Compound  Symmetry  Case  Functional  Remark  Result
h-BN  -  N(B) defect, at the measured lattice, charge -1, spin 1/2, about Cs symmetry, nucleus: B with 3 N at 1.44 to 1.46 Å, 4.45 Å from the atom with the most spin, mean of 2 alike  r²SCAN on HSE06 geometries  a lower, rearranged state exists; in a test radical the isotropic part was over 25% off the all-electron value  ¹¹B isotropic HFCC 2.04 MHz; axial part b of the boron-11 hyperfine tensor (where A∥ = a + 2b) 0.41 MHz
OH/H-terminated Si0.5Ge0.5(100) (OH on dimer Si, H on dimer Ge, on alternate sides of the row)  -  etch step (*GeH)(*Si)2Si(OH) + H2O(g) → (*GeH)(*Si)Si(OH)2 + *SiH (H2O breaking the Si-Si back bond), site Si initially bonded to O (1.66 Å), Si (2.35 Å), Si (2.37 Å) and Ge (2.47 Å), 1.22 nm² cell  transition-state theory on rev-vdW-DF2//r²SCAN+rVV10  r2SCAN+rVV10 missed its lab check on barriers; one random arrangement of the alloy  lg(r/s⁻¹) per free surface site at 25 °C, starting from the gas at a pressure of 1 Torr -15.5; lg(r/s⁻¹) per free surface site at 250 °C, starting from the gas at a pressure of 1 Torr -8.1; lg(r/s⁻¹) per free surface site at 600 °C, starting from the gas at a pressure of 1 Torr -4.1; log10 of the surface reaction rate constant in s⁻¹ at 25 °C, from the adsorbed state -14.5; log10 of the surface reaction rate constant in s⁻¹ at 250 °C, from the adsorbed state -3.2; log10 of the surface reaction rate constant in s⁻¹ at 600 °C, from the adsorbed state 2.7
amorphous indium gallium zinc oxide with an atomic ratio of In:Ga:Zn = 1:3:6  -  O atom (bonded to 2 In and 2 Zn; 3.85 Å from the defect) at interstitial H (charge -1; as H on metal; nearest metals Zn at 1.6 Å, Zn at 1.9 Å, Zn at 2.7 Å, Ga at 2.9 Å and Zn at 3.3 Å)  HSE06 on r²SCAN geometries  such values missed their lab check; a learned potential made the glass; usually not the lowest form at this charge; includes a lasting rearrangement of the glass; the sign means little, as η is near 1  oxygen-17 quadrupolar coupling C_Q -1.98 MHz
GaP  -  Vac(Ga)-Si(Ga), charge 0, spin 1, about Cs symmetry, nucleus: P with 4 Ga at 2.36 to 2.38 Å, 3.84 Å from the atom with the most spin, mean of 2 alike  PBEsol on HSE06 geometries  the isotropic part lacks core polarization; in a test radical the isotropic part was over 25% off the all-electron value  ³¹P Fermi contact hyperfine constant 16.4 MHz; anisotropic part of the ³¹P hyperfine tensor, (A∥ − a_iso)/2 9.28 MHz
LaF3(0001) surface  -  ligand transfer F* + AlCl(CH3)2 → CH3* + AlFCl(CH3), which hands CH3 to a top La atom (originally bonded to 9 F; already with 1 CH3 in place of as many F), surface area of 1.33 nm² per cell  r²SCAN+rVV10  not checked against measurements; the ligand ends on another atom  energy change of reaction, separated reactants to products after desorption 0.99 eV; E_des(product) 1.32 eV
CHC overlayer on Al-terminated D023-ZrAl3(110)  -  in-plane cell area 1.47 nm²  rev-vdW-DF2  not checked against measurements; the surface itself rearranges; lies above a mixture of thinner and denser layers in rev-vdW-DF2  average formation energy per adsorbate with respect to CH4 and H2 gases, 10.9 adsorbates/nm² 3.42 eV
gaseous SiH3(hmds)  -  name: (bis(trimethylsilyl)amino)silane  binary-encounter-Bethe (BEB) theory on G0W0 levels//ωB97X-D3(BJ)  not checked against measurements  electron ionization (EI) cross-section peak energy 68 eV
CrF3(01-12) surface at its five-coordinated site  -  reaction Cr* + 3 F* + 3 Al(CH3)3(g) → Cr vacancy + Cr(CH3)3(g) + 3 AlF(CH3)2(g) at a top Cr atom (originally bonded to 5 F), surface area of 1.27 nm² per cell  r²SCAN+rVV10  this method missed its lab check on which materials etch; includes a rearrangement of the surface  ΔE_overall per atom removed 4.74 eV
cubic Ta  #229  randomly distributed Sb_Ta substitutional defects, 3.0 defects per 100 lattice sites  PBEsol  -  D_calc 16.9 g/cc; volumetric strain with respect to the ideal crystal with an equal number of sites (error bar of at least 0.5 percentage points) 0.6 %
substitutional Mg on an Ga site with added H near the amorphous SiO2/amorphous InGaZnO4 interface  -  d_int = 2.7 Å (in a-InGaZnO4, from interface #1)  r2SCAN  one site in one model; shallow levels aren't counted  stable charge q between the valence and conduction band edges of a-InGaZnO4 0.00 e
Ge  -  Vac(Ge)-Bi(Ge), ground-state structure at each charge state q  HSE06  the spin is unsure  (-/0) acceptor level above the valence band 0.17 eV; pressure coefficient of the energy separation from the VBM up to the (0/-1) level -6 meV/GPa; pressure coefficient of EC − ε(0/-1) 57 meV/GPa
ZnO  -  Cr(Zn) defect, orientation-averaged, defect charge +1, spin moment 3 μB, concentration 1·10²⁰ cm⁻³, neglecting scattering by free electrons and holes  HSE06 (partly with r²SCAN force constants) + T-matrix and Boltzmann transport  the same calculation in r2SCAN missed its lab check on dopants that give free carriers; the defect's scattering is probably a little low; leaves out scattering by the defect's spin or reorientation  κL (300 K, defect IFC perturbation only) 37.8 W m⁻¹ K⁻¹
I-covered Si(111) at 11.7 I atoms/nm², starting from the clean (2×2) reconstruction with adatoms and rest atoms  -  surface area of 1.53 nm² per cell  HSE06//r²SCAN+rVV10  a rebuilt layer, which a real surface needn't reach; r2SCAN+rVV10 missed its lab check on level shifts  E_HOMO of the slab's top half (vs. vacuum level) -5.98 eV; LUMO energy of the top half of the slab with respect to the vacuum level -4.98 eV
InF3(01-12) surface  -  ligand transfer F* + SOCl2 → Cl* + SOFCl, which hands Cl to a top In atom (originally bonded to 6 F), surface area of 1.17 nm² per cell  transition-state theory on ωB97M-V//r²SCAN+rVV10  r2SCAN+rVV10 missed its lab check on barriers; the barrier may be largely the molecule's release from another site  lg(r/s⁻¹) per free surface site at 150 °C, starting from the gas at a pressure of 1 Torr -0.8; lg(r/s⁻¹) per free surface site at 250 °C, starting from the gas at a pressure of 1 Torr -0.4; lg(r/s⁻¹) per free surface site at 350 °C, starting from the gas at a pressure of 1 Torr -0.1; log10 of the surface reaction rate constant in s⁻¹ at 150 °C, from the adsorbed state 4.6; log10 of the surface reaction rate constant in s⁻¹ at 250 °C, from the adsorbed state 6.3; log10 of the surface reaction rate constant in s⁻¹ at 350 °C, from the adsorbed state 7.4
gaseous Fe(dmbd)(CO)2  -  name: dicarbonyl(2,3-dimethylbutadiene)iron  G0W0@ωB97X-D3(BJ)//ωB97X-D3(BJ)  not checked against measurements; a ground state's spin is unsure  binding energy of occupied level 19 counted down from the HOMO, degenerate levels counted once 14.5 eV; binding energy of occupied level 20 counted down from the HOMO, degenerate levels counted once 14.7 eV; binding energy of occupied level 21 counted down from the HOMO, degenerate levels counted once 14.7 eV; binding energy of occupied level 22 counted down from the HOMO, degenerate levels counted once 14.8 eV; binding energy of occupied level 23 counted down from the HOMO, degenerate levels counted once 15.4 eV; binding energy of occupied level 24 counted down from the HOMO, degenerate levels counted once 15.7 eV
amorphous indium gallium zinc oxide with an atomic ratio of In:Ga:Zn = 2:1:2  -  O atom (bonded to 1 In and 2 Ga; 3.09 Å from the defect) at an O vacancy holding one H (charge +1; as H on metal; the missing O was bonded to 2 Ga and 1 Zn; nearest metals Ga at 1.7 Å, Zn at 2.1 Å, Ga at 2.8 Å, Zn at 2.9 Å and In at 3.4 Å)  r2SCAN  not checked against measurements; a learned potential made the glass; includes a lasting rearrangement of the glass; without the cell's charged background, about 0.2 eV higher per unit of positive charge; with the core hole its sign may differ  initial-state O 1s core-level shift (CLS) from the mean O binding energy in the defect-free film 0.09 eV; initial-state contribution to the O 1s binding energy shift, referenced to the same atom with no defect present -0.15 eV
indium gallium oxide (amorphous, 1 In per 2 Ga)  -  O atom (bonded to 1 In and 2 Ga; 2.48 Å from the defect) at an O vacancy holding one H (charge +1; as H on metal; the missing O was bonded to 1 In and 3 Ga; nearest metals Ga at 1.9 Å, Ga at 1.9 Å, Ga at 2.2 Å, In at 2.3 Å and Ga at 3.4 Å)  LAK on r²SCAN geometries  such values missed their lab check; a learned potential made the glass  oxygen-17 quadrupolar coupling C_Q 5.23 MHz
near-interfacial V_O defect with one H atom added, a-La2O3 on a-HfO2  -  d_int = 0.5 Å (in a-HfO2, from interface #1)  HISS  one site in one model; a lower structure may be missing; the passivant doesn't stay bonded at the defect; includes a wider rearrangement of the stack; not checked against measurements  passivation reaction energy referenced to H2 molecules, with the Fermi level at mid-gap of amorphous La2O3 (negative = exothermic) -0.99 eV
Sr-substituted ZnO (P63mc, Zn-site dopant fraction 1.39%, dopant density 5.9×10²⁰ cm⁻³)  -  periodic dopants in the neutral charge state, lattice vectors of the r2SCAN-relaxed undoped host  r2SCAN  not checked against measurements  average linear lattice strain if the cell were allowed to relax 0.257 %; strain along the c axis if the cell were allowed to relax 0.187 %; stress-free strain perpendicular to c 0.291 %; linear lattice strain per unit dopant concentration 4.36 Å^3; calculated lattice-strain contribution to the doping-induced band gap change -0.010 eV
initial complex of AlH(CH3)2 with BBr3 on the gas-phase ligand-exchange pathway to AlH(CH3)Br + BBr2CH3  -  multiplicity = 1  r²SCAN-D4//ωB97X-D3(BJ)  not checked against measurements  ΔH(298 K) relative to separated reactants -130.7 kJ/mol
the aqueous cleavage of the Si-Si bond of Si(SiH3)F2-SiH3 (a cluster model of silicon) by water  -  4 further explicit waters, in pure water, associative path  ωB97M-V/SMD//B3LYP-D4  this method missed its lab check; the change with temperature is unreliable  activation free energy at 80 °C (largest rise from the reactants or any earlier minimum) 84.4 kJ/mol; common logarithm of the transition-state theory (TST) rate per bond per second in pure water at 80 °C 0.4; activation free energy at 160 °C (largest rise from the reactants or any earlier minimum) 99.6 kJ/mol; common logarithm of the transition-state theory (TST) rate per bond per second in pure water at 160 °C 0.9
amorphous indium gallium zinc oxide with an atomic ratio of In:Ga:Zn = 2:1:1  -  O atom (bonded to 3 In; 2.73 Å from the defect) at an O vacancy with one H 2.6 Å away (charge -1; as H on metal; the missing O was bonded to 3 In; the metals nearest to the vacant site are In at 1.7 Å, In at 1.8 Å, In at 2.3 Å, In at 3.1 Å and Ga at 3.4 Å)  r2SCAN  not checked against measurements; a learned potential made the glass; it may ionize in a larger cell; metals trap two of the electrons, and in HSE06 such forms are almost never as stable as charge +1; without the cell's charged background, about 0.2 eV higher per unit of positive charge; with the core hole its sign may differ  initial-state O 1s core-level shift (CLS) from the mean O binding energy in the defect-free film -0.90 eV; initial-state contribution to the O 1s binding energy shift, referenced to the same atom with no defect present 0.01 eV
conversion of adsorbed Mo((CH3)3CN)2(N(CH3)2)2 into Mo((CH3)3CN)2(CH3NCH2)(N(CH3)2) and an H atom, both adsorbed, on molybdenum (110) precovered by 14.3 Si atoms per square nanometre  -  in-plane cell area 1.75 nm²  harmonic transition-state theory on rev-vdW-DF2  this method missed its lab check on clean surfaces' barriers; the surface itself rearranges; an adsorbed state may be short-lived  log10(k_rev/s⁻¹) at 300 °C, per site at unit coverages -2.3
breaking of the Si–O bond in the SiO2 model compound Si(OSiH3)3-OH by the HO2⁻ ion (its O–O bond remaining unbroken) under aqueous conditions  -  extra explicit waters: 3, etchant: 1 M, mechanism: associative  ωB97M-V/SMD//B3LYP-D4  this method missed its lab check; the change with temperature is unreliable  log10(k_Eyring/s⁻¹) per bond at 80 °C with 1 mol/L etchant 2.6